DFT results

- hydrogen interstitial near the heterointerface of an amorphous Al2O3 film on amorphous SiO2, 4.3 Å into the amorphous SiO2 from interface 2, bonded to 1 O at charge +1, bonded to 1 Si at charge -1: TASK (remark: one site in one model; a metastable level in HSE06; its rebonding leaves an atom further out short of a bond; the H stays a proton, with its electrons on the stack's own atoms; its depth differs with its charge; the same calculation in HSE06 missed its lab check) ε(+1/0) − E_VBM, a-Al2O3 3.71 eV